Calculated properties

We ran mBEEF on a neutral interstitial H atom (H_i) in TaZr5Si4 (P4/m) (vs. pure elements, 30 atoms/cell) (remark: doubtful: it includes the strain energy of another functional's geometry) and found that its E_f is -0.81 eV.
We ran SevenNet-l3i5 (machine-learned potential) on the neutral Ga self-interstitial (Ga_i) in Ga2Ni4YLa (P-6m2) (vs. pure elements, 32 atoms/cell) and found that its E_f is -0.09 eV.
We ran r2SCAN+D4 on neutral Ga on the Zn site (Ga_Zn) in GaZn2LiSe4 (I-42m) (vs. pure elements, 40 atoms/cell) (remark: doubtful: it includes the strain energy of another functional's geometry) and found that its E_f is 1.58 eV.
When neutral Ge on the Ir site (Ge_Ir) in IrGeSe (P-1) (vs. pure elements, 36 atoms/cell) is calculated with LDA (remark: doubtful: it includes the strain energy of another functional's geometry), the E_f is 2.39 eV.
When neutral Ge on the Ga site (Ge_Ga) in GaCa5Ge2 (I4/mcm) (vs. pure elements, 32 atoms/cell) is calculated with HSE06 (remark: doubtful: it includes the strain energy of another functional's geometry), the E_f is -0.87 eV.
We ran r2SCAN+SOC on neutral Cu on the Sc site (Cu_Sc) (14-fold site) in CuRh3Sc4 (P4/mmm) (vs. pure elements, 32 atoms/cell) (remark: doubtful: it includes the strain energy of another functional's geometry) and found that its E_f is 1.66 eV.
We ran r2SCAN on a neutral Mn-on-Rb antisite in Rb2Mn3Se4 (Ibam) (36-atom cell, from the pure elements) (remark: not the ground state) and found that its E_f is 3.84 eV.
We ran rVV10 on the neutral Cl self-interstitial (Cl_i) in AlSCl (P2_1/m) (vs. pure elements, 48 atoms/cell) (remark: doubtful: the cell isn't fully relaxed) and found that its E_f is 1.33 eV.
When the neutral Sn self-interstitial (Sn_i) in Sn2CoMg6 (P-62m) (vs. pure elements, 27 atoms/cell) is calculated with PET-OMat-S (machine-learned potential), the E_f is 1.07 eV.
When a neutral Te-on-Se antisite in Cd4MnSe4Te (I-4) (30-atom cell, from the pure elements) is calculated with vdW-DF2 (remark: doubtful: it includes the strain energy of another functional's geometry), the E_f is 0.78 eV.
When a neutral missing Zr atom (v_Zr) (7-fold site) in Sn3AlZr5 (P6_3/mcm) (vs. pure elements, 36 atoms/cell) is calculated with PET-OMAD-S (machine-learned potential), the E_f is 2.28 eV.
We ran optPBE-vdW on a neutral In vacancy (site 4 of 5) in In5Ga2P5As2 (Imm2) (28-atom cell, from the pure elements) (remark: doubtful: it includes the strain energy of another functional's geometry) and found that its E_f is 3.65 eV.